{"compound": "BaH12Ir2Nd2Te (001)", "space_group": "P2_1/m", "method": "r2SCAN", "surface energy [J/m2]": 0.2}
{"compound": "N17Nb5O4Ti14 (12-2)", "space_group": "P-1", "method": "r2SCAN", "surface energy [J/m2]": 1.4}
{"compound": "Co3Ir3Al2", "space_group": "P4/mmm", "system": "(102) surface", "method": "r2SCAN", "surface energy [J/m2]": 2.6}
{"compound": "La2NiHfO6", "space_group": "P21/c", "system": "(010) surface", "method": "r2SCAN+U", "surface energy [J/m2]": 1.3}
{"compound": "Fe4SiSnTi2 (103)", "space_group": "P4/mmm", "method": "r2SCAN", "surface energy [J/m2]": 2.2}
{"compound": "MgBeSn2P4", "space_group": "I-4", "system": "(102) surface", "method": "r2SCAN", "surface energy [J/m2]": 0.9}
{"compound": "CuAu-I ordered InGaAs2", "space_group": "P-4m2", "system": "(100) surface", "method": "r2SCAN+rVV10", "surface energy [J/m2]": 0.8}
{"compound": "BaPtAs", "space_group": "P-6m2", "system": "(11-20) surface", "method": "r2SCAN", "surface energy [J/m2]": 0.8}
{"compound": "AlNiTi (103)", "space_group": "Imma", "method": "r2SCAN", "surface energy [J/m2]": 2.2}
{"compound": "TiNiCu2", "space_group": "Pmmn", "system": "(001) surface, no spin", "method": "r2SCAN", "surface energy [J/m2]": 2.0}
{"compound": "Ba3Sc4O9", "space_group": "R-3", "system": "(01-15) surface", "method": "r2SCAN", "surface energy [J/m2]": 1.2}
{"compound": "Sc15VReRu8Pt7", "space_group": "R3m", "system": "(10-10) surface", "method": "PBEsol", "surface energy [J/m2]": 2.2}
{"compound": "SeTe3W2 (001)", "space_group": "Pm", "method": "r2SCAN+rVV10", "surface energy [J/m2]": 0.2}
{"compound": "Ca5Ge3La (101)", "space_group": "Imm2", "method": "r2SCAN", "surface energy [J/m2]": 0.6}
{"compound": "MoNNi2Ta3 (311)", "space_group": "Fd-3m", "system": "no spin", "method": "r2SCAN", "surface energy [J/m2]": 3.1}
{"compound": "La3Ru (001)", "space_group": "Pnma", "method": "r2SCAN", "surface energy [J/m2]": 0.8}